Calculated properties

Task: estimate the DFT (PBEsol) result for potassium hexafluoroarsenate(11-20) [R-3] (t_film = 11.1 Å).
Answer: surface energy per unit area 0.1 J/m²

Q: What does vdW-DF-C09 give for a nanosheet of NbWMoS₆ [Cm] (number of layers: 1)?
A: The work function is 6.0 eV.

Q: What does DFT (PBE) give for Pd4SiGe3 [R3]?
A: The ρ_calc is 8.827 g/cm³, the mean nearest-neighbor separation is 2.592 angstrom, the a-axis lattice constant is 7.219 angstrom, the unit cell dimension c is 8.399 angstrom, the mean separation ⟨d⟩ between silicon and its 13 closest neighbors is 2.870 angstrom and the mean separation ⟨d⟩ between germanium and its 13 closest neighbors is 2.891 angstrom.

Q: What does PET-OMat-S (machine-learned potential) give for a neutral Sn vacancy (next to 4 Sn) in Sn2GeSi [P3m1] (32-atom cell, from the pure elements)?
A: The formation energy is 0.7 eV.

Task: estimate the PBE+rVV10L result for a thin film exposing the (111) face of cobalt (thickness of about 8 Å, with substitution of the outermost Co by Rh).
Answer: magnetic moment 1.2 μ_B/atom

Q: What does DFT (PBEsol) give for the neutral Ge vacancy (site 1 of 2) in MgZnGe₂O₆ [R3] (40 atoms/cell)?
A: The average outward displacement of the defect's nearest neighbors is 0.227 angstrom and the max. displacement of host atoms is 0.321 angstrom.

Task: estimate the r²SCAN+rVV10 result for a nanosheet of Bi₂Sb₂SeTe₅.
Answer: CBM depth below vacuum 4.4 eV

Q: What does DFT (PBE) give for cadmium metaarsenate(11-20) [P-31m] (t_film = 7.3 Å)?
A: The CBM depth below vacuum is 6.1 eV.